Computed values

We ran rev-vdW-DF2 on the band of the umbrella of SnH3 bonded to Si (one mode per cell) at the reacting site after the step SnH4(g) → SnH3* + H* (at the two atoms of one dimer (bare Si and bare Si)) on clean, 2×1-reconstructed (001) face of silicon (2.4 nm² supercell) (remark: not checked against measurements; the product may have lower forms) and found that its absolute IR intensity A per cell (E-field perpendicular to the surface) is 99 km/mol. We ran PBEsol on the band of the skeletal bend at CH bonded to two C and Hf (the higher in wavenumber of 2 such; 2 modes per cell) at the reacting site after the step O-H* + Hf(MeCp)2Me(OMe) → O-Hf(MeCp)2(OMe)* + CH4 on hydroxylated α-cristobalite SiO2(101) (single silanols, 4.9 OH/nm²) (1.6 nm² supercell) (remark: not checked against measurements; the product may have lower forms) and found that its absolute IR intensity A per cell (E-field perpendicular to the surface) is 0.3 km/mol. We ran rev-vdW-DF2 on the band of the symmetric N-H stretch of weakly hydrogen-bonded NH2 bonded to Si (3 modes per cell) at the reacting site before the step N-H* + HfCp(NMe2)3 → N-Hf(C5H5)(NMe2)2* + HNMe2 on β-Si3N4(0001) (NH2: 6.0 nm⁻², NH: 6.0 nm⁻²) (1.5 nm² supercell) (remark: not checked against measurements) and found that its absolute IR intensity A per cell (E-field perpendicular to the surface) is 0.0 km/mol.